DFT results

Crystal	Functional	Remark	Energy change of the surface reaction, each species adsorbed on its own [eV]
the reaction Mo(CH2CHCHCH2)3* + O* → Mo(CH2CHCHCH2)2* + CH2CHCH(CH2)O* on Mo(110)	rev-vdW-DF2	this method puts whole depositions too far uphill	1.43